crystal, space group, case, method, remark, "energy barrier for H2(ads) dissociation from a machine learning force field (MLFF), with structures optimised by the same model [eV]"
orthorhombic La3Ni4Si4, Immm, (114) face, "PET-MAD, on structures that it relaxed and DFT didn't", "on (114), next to Ni", 0.00